DFT results

* orthorhombic La5Au2Ge2 in Cmce, #64: r²SCAN average net Bader charge per La atom 1.36 e, average net Bader charge per Au atom -1.71 e, average net Bader charge per Ge atom -1.69 e
* orthorhombic C2H7N7 in Pnma, #62: r2SCAN+rVV10 average net Bader charge per C atom 0.66 e, average net Bader charge per H atom 0.32 e, average net Bader charge per N atom -0.51 e
* orthorhombic RbSeO3F in Pnma, #62: r²SCAN average net Bader charge per Rb atom 0.92 e, average net Bader charge per Se atom 2.95 e, average net Bader charge per O atom -1.07 e, average net Bader charge per F atom -0.66 e
* orthorhombic NbRuPtCu in Pmmm, #47: r²SCAN average net Bader charge per Nb atom 1.45 e, average net Bader charge per Ru atom -0.46 e, average net Bader charge per Pt atom -1.04 e, average net Bader charge per Cu atom 0.05 e